Calculated properties

formula, case, theory, remark, log10 of the rate constant from the adsorbed state in s⁻¹ at 250 °C
amorphous Si3N4 with 4.3 NH2 and 4.3 NH per nm², "reaction [C2H3O2]* + TiCl4 → Cl* + [C2H3O2]TiCl3 at a full inhibitor layer of acetic acid (bound by AcOH + NH2* → C2H3O2* + NH3; 4.3 per nm²), less one molecule per cell,, 1.16 nm² cell, gas at 10 Pa", transition-state theory on rev-vdW-DF2//r2SCAN+rVV10, not checked against measurements; its edge-sharing tetrahedra may be unusually reactive; one patch of a glass that a learned potential made; the slab has a lower form; with estimated vibrations, -6.9
"native oxide of tungsten, modeled as amorphous WO3 with 4.1 OH per nm²", "reaction aniline → NHPh* + H* (by N-H scission), at a gas pressure of 10 Pa, in a 1.46 nm² simulation cell", transition-state theory on HSE06-D3(BJ)//r2SCAN+rVV10, r2SCAN+rVV10 missed its lab check on sticking probabilities; one patch of a glass that a learned potential made; with estimated vibrations, -3.5
amorphous SiO2 with 4.1 OH per nm², "reaction O-H* + Mo(cht)(CO)3 → O-Mo(CO)3(cht·H)* (Mo(cht)(CO)3 = tricarbonyl(cycloheptatriene)molybdenum) at a full inhibitor layer of acetic acid (bound by AcOH + OH* → C2H3O2* + H2O; 3.4 per nm²), 1.45 nm² cell, gas at 10 Pa", transition-state theory on rev-vdW-DF2//r2SCAN+rVV10, not checked against measurements; one patch of a glass that a learned potential made; the slab has a lower form; with estimated vibrations, -4.6
bare W(110), "reaction HfCp(NMe2)3 → C11H22HfN3* + H* (by C-H scission; HfCp(NMe2)3 = (cyclopentadienyl)tris(dimethylamido)hafnium) at a full inhibitor layer of octylphosphonic acid (bound by OctPO3H2 → PC8H18O3* + ½ H2; 5.4 per nm²), less one molecule per cell,, 1.48 nm² cell, gas at 10 Pa", transition-state theory on optB88-vdW//r2SCAN+rVV10, "not checked against measurements; a surface atom is drawn up, over an unknown barrier; from a constrained structure, not a true saddle; the reference layer relaxed to a lower form; with estimated vibrations", -71.7